Simulation summary

amorphous SiO2 with 4.1 OH per nm², reaction [C5H9O2]* + Ru(tmm)(CO)3 → [C5H9O2]Ru(tmm)(CO)2* + CO (Ru(tmm)(CO)3 = tricarbonyl(trimethylenemethane)ruthenium) at a full inhibitor layer of pivalic acid (bound by tBuCOOH + OH* → C5H9O2* + H2O; 2.8 per nm²), less one molecule per cell,, 1.45 nm² cell, gas at 10 Pa by transition-state theory on rev-vdW-DF2//r2SCAN+rVV10 (remark: not checked against measurements; an unconfirmed saddle; one patch of a glass that a learned potential made; the slab has a lower form; with estimated vibrations) => log10 of the site-normalised net rate (s⁻¹) at 150 °C, parallel reactions not considered -15.0, log10 of the site-normalised net rate (s⁻¹) at 250 °C, parallel reactions not considered -12.3, log10 of the site-normalised net rate (s⁻¹) at 350 °C, parallel reactions not considered -10.4
thermal ALD of Ru on Ru(0001) from RuCp2, then (CH3)2NNH2, doses: 10 Pa for 2 s then 100 Pa for 10 s, with 5 s purges by a mean-field microkinetic model on r2SCAN+rVV10//rev-vdW-DF2 (worse than guessing on published processes) (remark: this model missed its lab check; the model has no sink for the precursor's carbon, so any that stays limits growth; no growth of Ru, with solid C favoured; that may be false, as this functional puts deposition too far uphill) => net Ru deposition per ALD cycle at 100 °C 0.00 atoms/nm², net Ru deposition per ALD cycle at 200 °C 0.00 atoms/nm², net Ru deposition per ALD cycle at 300 °C 0.00 atoms/nm², net Ru deposition per ALD cycle at 400 °C 0.00 atoms/nm²
C at the coincidence interface between Rh(111) and bcc Ta(110), one solute atom per 0.75 nm², matched at 6:5 surface cells, rotated by 19.5°, Ta strained by -0.4% and -2.4% by DFT (PBEsol) (remark: the same calculation in r2SCAN missed its lab check; an idealized interface, with no sites tried inside the Ta; the conductor would break within itself first) => Rice-Wang ΔW$_{sep}$ per solute, solute retained on the cleaved Ta surface (< 0 embrittling) -1.02 eV
the reaction CH2CH(CH2)O* + O* → CH2CH(CH)O* + OH* on Mo(111) by rev-vdW-DF2 => d$_{TS}$(C-H), breaking bond 1.57 Å, H-O separation at the saddle point for the nascent bond 1.20 Å, imaginary frequency of the transition state (magnitude, rigid slab) 1320 cm-1, net adsorbate charge at the transition state from Bader analysis -2.19 e, zero-point energy correction to the forward activation energy -0.16 eV
amorphous Si$_{3}$N$_{4}$, surface groups: 4.3 NH$_{2}$/nm² + 4.3 NH/nm², reaction [C2H3O2]* + WCl5 → Cl* + [C2H3O2]WCl4 at a full inhibitor layer of acetic acid (bound by AcOH + NH2* → C2H3O2* + NH3; 4.3 per nm²), 1.16 nm² cell by r2SCAN+rVV10 (remark: one patch of a glass that a learned potential made; the slab has a lower form) => W–O distance of the forming or breaking bond in the activated complex 3.89 Å, Cl–Si distance of the forming or breaking bond in the activated complex 3.75 Å, W–Cl distance of the forming or breaking bond in the activated complex 2.24 Å, O–Si distance of the forming or breaking bond in the activated complex 2.16 Å
SiF₂I₂* → SiFI₂* + F* on the Si-terminated NbSi₂(101̄2) surface by RPBE//rev-vdW-DF2 (remark: a lower path, on which other bonds change too, may exist; DFT didn't follow the whole path) => transition-state level on the energy profile, with the gas-phase reactant as zero 1.00 eV
wurtzite AlN with Zn on 4.17% of the cation sites and Ta on 2.08% of the cation sites, stress-free, one quasi-random Al45Zn2TaN48 cell, single domain by DFT-LDA (remark: not checked against measurements) => C$_{11}$ 381 GPa, C$_{12}$ 144 GPa, C$_{13}$ 116 GPa, C$_{33}$ 351 GPa, C$_{44}$ 109 GPa
loss of one H atom from adsorbed CH$_{3}$CCHCCH$_{2}$ to the Co/Si-terminated CoSi(100) surface, leaving CH$_{3}$CCHCCH* and H* by harmonic transition-state theory on r2SCAN+rVV10//rev-vdW-DF2 (remark: the same calculation in rev-vdW-DF2 missed its lab check on barriers; the slab's lower magnetic state isn't used) => log10 of the rate constant of the forward reaction in s⁻¹ at 200 °C 10.7, log10 of the rate constant of the forward reaction in s⁻¹ at 300 °C 11.1, log10 of the rate constant of the forward reaction in s⁻¹ at 400 °C 11.4, log10 k$_{b}$ (s⁻¹ per site, unit coverages) at 300 °C 9.6
gaseous Ir(allyl)(CO)2, name: (allyl)dicarbonyliridium by ωB97X-D3(BJ) => shortest distance from the central iridium atom to a ligand carbon atom 1.883 Å, maximum Ir–C distance (central atom to ligand) 2.192 Å, angle C-Ir-C 96 degrees, C-Ir-allyl angle 132 degrees
initially bare NiO(100) with 0.7 O per nm² removed and 2 Cl put in place of each, reaction O(surface) + Cl2(g) → 2 Cl(surface) + 1/2 O2(g), 1.38 nm² cell by HSE06//r2SCAN+rVV10 (remark: not checked against measurements) => coverage-averaged reaction energy, 0 → this coverage -0.25 eV
interstitial H in a-InGaZnO$_{4}$ at a reduced density of 4.75 g/cm³, charge +1, as a hydroxyl whose O is bonded to Ga at 1.81 Å, Zn at 1.96 Å, with the next O 1.46 Å from H by r2SCAN meta-GGA (remark: a learned potential made the glass; this method's wavenumbers just missed their lab check) => harmonic ν(O-H) 2420 cm-1, O–H bond length 1.034 Å, Bader charge of H 0.63 e
amorphous In-Zn oxide (In:Zn = 1:3), O atom (bonded to 1 In and 3 Zn; 2.92 Å from the defect) at interstitial H (charge -1; as H on metal; nearest metals Zn at 1.7 Å, Zn at 1.7 Å, Zn at 2.9 Å, In at 2.9 Å and Zn at 3.1 Å) by LAK on r2SCAN geometries (remark: such values missed their lab check; a learned potential made the glass; usually not the lowest form at this charge) => C_Q (e²qQ/h) of ¹⁷O 1.97 MHz
CH$_{3}$CC* → CH$_{2}$CC* + H* on the Mo/N-terminated β-Mo$_{2}$N(001) surface by harmonic transition-state theory on rev-vdW-DF2 (remark: this method missed its lab check on barriers; the program warned about an electronic state) => log10 k$_{b}$ (s⁻¹ per site, unit coverages) at 300 °C 5.5
gas-phase dissociation FeCp → Fe + Cp by ωB97M-V//ωB97X-D3(BJ) (remark: not checked against measurements; unsure, as CCSD(T) disagrees; a ground state's spin is unsure) => 0 K bond dissociation energy 2.34 eV
an isolated pair of neutral O and Rb atoms, lowest electronic state found, relative to the separate atoms by scalar-relativistic CCSD(T) (remark: not checked against measurements) => interaction energy ΔE$_{int}$ at 0.45 Å 848.9 eV, interaction energy ΔE$_{int}$ at 0.5 Å 631.3 eV, interaction energy ΔE$_{int}$ at 0.6 Å 369.0 eV, interaction energy ΔE$_{int}$ at 0.7 Å 219.6 eV, interaction energy ΔE$_{int}$ at 0.8 Å 128.9 eV, interaction energy ΔE$_{int}$ at 0.9 Å 75.26 eV
H-precovered Si$_{0.5}$Ge$_{0.5}$(001)-(2×1), reaction site excepted, under −2.0% epitaxial strain to match Si, reaction Cl* + H* → HCl(g) (recombinative desorption) at neighbouring atoms of two dimers in one row (Ge-Cl and Ge-H), 2.36 nm² cell by HSE06-D3(BJ)//r2SCAN+rVV10 (remark: r2SCAN+rVV10 missed its lab check on barriers; a state with two lone dangling bonds may have a lower, spin-polarized form; no saddle was found; one random arrangement of the alloy) => E$_{a}$ 2.48 eV, overall energy barrier including desorption (largest rise from any state to a later one) 2.48 eV